{"compound": "praseodymium cobalt oxide", "space_group": "R-3c", "method": "PBEsol, harmonic", "minimum PBEsol ω_opt at Γ (< 0 if imaginary) [cm-1]": 99, "PBEsol maximum zone-center phonon frequency without the nonanalytic term [cm-1]": 632, "lowest phonon frequency at cell-doubling q-points (PBEsol, negative if imaginary) [cm-1]": 83, "largest imaginary phonon frequency from PBEsol (shown as negative, 0 if none) [cm-1]": 0, "maximum lattice vibrational frequency at the PBEsol level [cm-1]": 632, "⟨ω_ph⟩ from PBEsol [cm-1]": 325}
{"compound": "SrLuPd", "space_group": "P-62m", "method": "r²SCAN", "density [g/cm^3]": 7.42, "energy relative to competing phases [meV/atom]": 194, "cohesive energy per atom [eV atom⁻¹]": 3.85, "density of states at the Fermi level [per eV per atom]": 0.96}
{"compound": "BaAg2Tl", "space_group": "P63/mmc", "method": "r²SCAN", "V/N [A^3/atom]": 29}
{"compound": "Ba2CaTaO5(OH)", "space_group": "Cm", "method": "r²SCAN", "magnetization M [μB/atom]": 0.0}
{"compound": "Ru2Os8B13H", "space_group": "R3m", "method": "r²SCAN", "reflectivity at 58.4 nm (TDDFT) [%]": 42.0, "reflectivity at 30.4 nm (TDDFT) [%]": 1.67, "TDDFT absorption depth at 58.4 nm [nm]": 4.8, "TDDFT absorption depth at 30.4 nm [nm]": 21.8}
{"compound": "Pt4Cd3Ge5", "space_group": "P-43m", "method": "GGA-PBEsol", "density [g/cm^3]": 10.73, "density of states at the Fermi level [per eV per atom]": 0.37}
{"compound": "CsClF2", "space_group": "P63/mmc", "method": "HSE", "electronic part of the relative permittivity (ε_el)": 1.95, "lowest zone-center optical phonon frequency [cm-1]": -11, "highest Γ-point phonon frequency including LO–TO splitting [cm-1]": 580}
{"compound": "Ca2ReO5(CN)", "space_group": "Pm", "method": "r2SCAN+rVV10", "magnetization M [μB/atom]": 0.0}